We ran HSE on Sn2MoHfSe8 (No. 12) (remark: not the ground state) and found that its density of states within about 0.4 eV of the Fermi level is 0.185 states/eV per atom, its spin polarisation near the Fermi level is 27.11 % and its largest spin moment on one atom is 1.610 μB.
When a (100) film of BaMnN3 (about 8 Å thick (on the ordered crystal's own axes)) is calculated with GGA-PBEsol, the lattice constant a is 5.583 Å, the lattice constant b is 12.28 Å, the mean distance to the nearest neighbour is 1.740 Å and the height between the outermost atoms is 6.801 Å.
We ran PET-OMAD-S (machine-learned potential) on a neutral Ba vacancy in BaSi (Pnma) (32-atom cell, Si-rich) and found that its formation energy is 0.89 eV.
When the (11-20) face of Cu2CeLiP2 (No. 164) (slab thickness = 7.9 Å) is calculated with GGA-PBEsol, the mean distance to the nearest neighbour is 2.426 Å, the distance between the film's outermost nuclei is 6.058 Å and the shortest distance between two atoms is 2.303 Å.
We ran r²SCAN on CaSr2NAs (No. 74) and found that its lattice constant a is 7.169 Å, its lattice constant b is 9.440 Å and its lattice constant c is 7.266 Å.
When the (110) face of polar orthorhombic HfO2 (No. 29) (slab thickness = 10.9 Å) is calculated with HSE, the calculated band gap is 5.19 eV. As measured, bulk HfO2 (phase not stated) has a band gap of 5.8 eV (approximate).
When a Pb_In center (site 1 of 3) in GaIn6As7 (No. 119) (sublattice concentration 1/12) is calculated with r2SCAN+SOC (remark: doubtful: it includes the strain energy of another functional's geometry), the substitution energy is 1.51 eV.
When CoPdSi (P4/nmm) is calculated with BEEF-vdW (remark: doubtful: it includes the strain energy of another functional's geometry), the formation energy is -0.49 eV/atom.